DFT results

Compound; Space group; Method; Remark; Result
Cu₃VSe₄; P-43m, cubic; r2SCAN meta-GGA; signs depend on the cell's orientation; second-harmonic coefficient (d14) -6.33 pm/V
KInP₂S₇; C2, monoclinic; r2SCAN meta-GGA; has imaginary modes; "most imaginary phonon frequency -17 cm-1; highest phonon frequency 631 cm-1; highest longitudinal phonon frequency at gamma 631 cm-1"